Computed values

ordered Hf0.5Ti0.5Si2 (Amm2, no. 38), -1.5% isotropic strain within the (010) plane; GGA-PBE; unit-cell edge length a: 3.564 angstrom; lattice parameter b: 3.652 angstrom; lattice parameter c: 13.91 angstrom; mass density: 6.214 g/cm^3; average nearest-neighbour interatomic distance: 2.527 angstrom; min. Si–1NN distance: 2.397 angstrom
ordered In0.5Ga0.5Bi (R-3m, no. 166); RPBE; D(E) averaged from about 0.2 eV below to about 0.2 eV above EF: 0.610 states/eV per atom; average Fermi velocity: 9.344 10⁵ m/s
Mg2PBr (R3m, no. 160), under biaxial strain of -3% in the (11-20) plane, other dimensions fixed; SevenNet-0 (machine-learned potential); strain-induced change in total energy: 9.375 meV per atom; avg. in-plane stress (+ = tension): -1.967 GPa
ordered Sn0.5Ge0.5N (Ima2, no. 46); GGA-PBE; harmonic mean of the directional hole effective masses: 0.635 m0
PbZnSSe (P3m1, no. 156); GGA-PBE; E_form: -0.51 eV/atom
TaMoSe2Te2 (P3m1, no. 156), +1.6% isotropic strain within the (0001) plane; rev-vdW-DF2; εzz (z normal to the (0001) plane): -0.694 %
Ta2NbN3 (P3, no. 143), -2.4% strain along the [11-20] axis, no transverse cell relaxation; r²SCAN; average nearest-neighbour interatomic distance: 2.065 angstrom; min. Nb–1NN distance: 2.025 angstrom; longest Nb bond length in the first coordination shell: 2.172 angstrom
PtAu (P-6m2, no. 187); PET-OMAD-S (machine-learned potential); Voigt–Reuss–Hill shear modulus: 46.73 GPa; Hill-averaged Young's modulus: 131.3 GPa; energy relative to the CuPt-type phase: 18.31 meV per atom; isotropic Poisson ratio (VRH): 0.405; longitudinal wave velocity of the polycrystalline aggregate: 3.783 km/s; shear sound speed (polycrystalline): 1.515 km/s